At the r²SCAN+rVV10 level, Pca2₁ ZrO$_{2}$ with 12.5% Gd on cation sites and 6.25% F on anion sites (σ = 0, Zr$_{28}$Gd$_{4}$O$_{60}$F$_{4}$ SQS (one configuration), homogeneous P reversal through Pbcm, O anions traversing the metal planes) (remark: not checked against measurements) shows a polarisation switching barrier of 122.9 meV per formula unit, an energy offset of the reversed-polarization state from the starting state, without dopant migration of 4.4 meV per formula unit and a spontaneous polarization P$_{s}$ (half the switched charge along c) of 63.1 μC cm⁻².
At the optB88-vdW on rev-vdW-DF2 geometries level, an ordered monolayer of the carboxylic acid C13H10O2 (R-COOH → RCOO* + ½ H2, R = biphenyl-4-yl) on pristine Pt(111) (Γ = 5 molecules nm⁻², 2/cell) (remark: not checked against measurements; noisy by about 0.05 eV) shows a work function Φ of the uncoated substrate of 6.00 eV.
According to PBEsol ΔSCF on r²SCAN geometries, the Zr$_{\mathrm{Al}}$–Zr$_{\mathrm{Al}}$ complex in alpha-Al$_{2}$O$_{3}$ (charge 0, atom: O with 2 Al at 1.83 Å and 2 Zr at 2.17 Å, 2.2 Å from the defect) (remark: such values missed their lab check; the ground state's spin is unsure) has an O 1s core-level shift relative to the perfect crystal of -0.38 eV.
At the RPBE//r²SCAN+rVV10 level, the reaction Mg* + 2 Hdmae(g) → Mg vacancy holding 2 H + Mg(dmae)2(g) (dmae = 2-dimethylaminoethoxide) at a top Mg atom (originally bonded to 5 O) on bare MgO(100) (1.41 nm² cell) (remark: r2SCAN+rVV10 missed its lab check on which materials etch) shows an overall reaction energy, normalized per atom removed of 1.52 eV.